Computed values

1. a single C adatom on bare NiAl(110): transition-state theory on r2SCAN+rVV10 (remark: this method missed its lab check on barriers; the prefactor is assumed, and may be tenfold off) hop frequency per pathway in the easiest direction at 25 °C 1e-19 s⁻¹, hop frequency per pathway in the easiest direction at 100 °C 3.2e-13 s⁻¹, hop frequency per pathway in the easiest direction at 250 °C 8.4e-06 s⁻¹, hop frequency per pathway in the easiest direction at 400 °C 0.12 s⁻¹